Computed values

r2SCAN run on KTa(PO4)2 (space group C2/m), (11-2) surface plane finished: ionization potential = 7.92 eV
r2SCAN run on Na2Zr7N10 (space group C2/m), (001) surface plane finished: ionization potential = 4.31 eV
r²SCAN+rVV10 run on PaS2 (space group P-3m1), (0001) surface finished: ionization potential = 4.82 eV
r2SCAN run on Li4ZnTeO6 (space group C2/c), (11-2) surface plane finished: ionization potential = 6.31 eV
r2SCAN run on Zr3GeO7 (space group C2/c), (100) surface finished: ionization potential = 6.52 eV
r2SCAN run on BaHf4N6 (space group P2/m), (001) surface plane finished: ionization potential = 1.24 eV
r²SCAN+rVV10 run on CsPd2Te3 (space group R-3m), (0001) surface plane finished: ionization potential = 3.35 eV
r2SCAN run on Lu8O11 (space group P-1), (-131) surface plane finished: ionization potential = 3.01 eV
r2SCAN run on CaSeO3 (space group P2_1/c), (100) surface plane finished: ionization potential = 6.26 eV
r²SCAN+rVV10 run on AgPa3O8 (space group P-3m1), (0001) surface plane finished: ionization potential = 6.12 eV
r2SCAN run on zinc-blende ZnO, (110) surface plane finished: ionization potential = 6.08 eV [measured: ZnO (P63mc): ionisation energy = 7.82 eV (photoemission threshold)]
r2SCAN run on α-Li2O, (111) surface plane finished: ionization potential = 4.11 eV
r2SCAN run on LiB6C (space group Amm2), (010) surface finished: ionization potential = 3.98 eV
r²SCAN+rVV10 run on monoclinic InVO4 (space group C2/m), (110) surface finished: ionization potential = 7.09 eV
r2SCAN run on KGaS2 (space group I-42d), (110) surface plane finished: ionization potential = 5.60 eV
r2SCAN run on AcTaO4 (space group Cmc21), (010) surface finished: ionization potential = 6.48 eV
r2SCAN run on LiBiO3 (space group R-3), (0001) surface plane finished: ionization potential = 7.43 eV
r²SCAN+rVV10 run on CsAuTe (space group R-3), (11-20) surface plane finished: ionization potential = 3.99 eV
r2SCAN run on two-layer pseudowollastonite (CaSiO3) (space group C2/c), (10-1) surface finished: ionization potential = 7.09 eV
r2SCAN run on CaSc2O4 (space group Cmcm), (130) surface plane finished: ionization potential = 4.88 eV
r2SCAN run on MgSiO3 (space group P-1), (100) surface plane finished: ionization potential = 7.26 eV
r²SCAN+rVV10 run on Re8OsSiAs20 (space group C2/m), (100) surface plane finished: ionization potential = 5.00 eV
r2SCAN run on KCr3Ir2S8 (space group C2/m), (20-1) surface plane finished: ionization potential = 3.86 eV
r2SCAN run on KBa3ZnTa3N8 (space group P2_1/c), (001) surface plane finished: ionization potential = 2.82 eV